Calculated properties

Crystal, Symmetry, Theory, Mean electron mass [m_e]
CsH2AsO3S, "Cm, No. 8", r2SCAN, 0.60
AuBrF6, P21, r2SCAN+rVV10, 11.00
zinc molybdenum oxide ZnMo2O7, "P21, No. 4", r2SCAN, 11.00
Yb2Zn(SO4)2(TeO3)2, "P-1, No. 2", r2SCAN, 37.00
GdTbAg2S4, Cmm2, r2SCAN, 0.49
Pb4Ti3TeO13, "R3m, No. 160", r2SCAN, 0.35
Ba2ZnGeO, "P21/m, No. 11", r2SCAN+rVV10, 0.58
C12H12N2Te2, "P-1, No. 2", r2SCAN+rVV10, 1.60
FrAuBr3, I4/mmm, r2SCAN+rVV10, 0.21
Mg(VO)2(PO4)2·4H2O, "I4/m, No. 87", r2SCAN+U, 7.80
C19H15ClN4O, Cc, r2SCAN+rVV10, 5.60
ScTaS4, P2/m, r2SCAN+rVV10, 0.40
C9H10N2O4S, "P21, No. 4", r2SCAN+rVV10, 2.80
lithium samarium erbium selenide Li2SmErSe4, "P2/m, No. 10", r2SCAN, 0.48
zinc tin tungsten oxide ZnSnWO6, "P-31c, No. 163", r2SCAN, 1.40
sodium aluminum vanadium fluoride Na2AlVF7, "Imma, No. 74", r2SCAN+U, 0.60
C8H18N2NiO6, "P21, No. 4", r2SCAN+rVV10, 36.00
lithium titanium fluoride LiTiF5, "Immm, No. 71", r2SCAN, 3.80
GeClF3, "P21, No. 4", r2SCAN+rVV10, 0.74
Na3GaS3, P21/c, r2SCAN, 0.32
C14H14N4O2, "P-1, No. 2", r2SCAN+rVV10, 9.80
NaSr3RuO6, R-3c, r2SCAN, 9.30
rubidium palladium telluride Rb2PdTe2, "Immm, No. 71", r2SCAN+rVV10, 0.51
RbBiOsO6, P312, r2SCAN, 2.90
ZnSn(SO4)3, "R3c, No. 161", r2SCAN, 0.55
RbK(O2)2, "C2/m, No. 12", r2SCAN, 1.70
cesium cadmium iodide Cs3CdI5, "Pnma, No. 62", r2SCAN+rVV10, 0.52
zinc nickel tantalum oxide Zn2NiTa2O8, "C2/c, No. 15", r2SCAN+U, 3.30
cadmium iron oxide Cd2Fe2O7, "Fd-3m, No. 227", r2SCAN+U, 4.30
NaMgF3, Cmcm, r2SCAN, 0.55
CaCrO4, I41/amd, r2SCAN, 1.50
YTeF, "P4/nmm, No. 129", r2SCAN, 0.35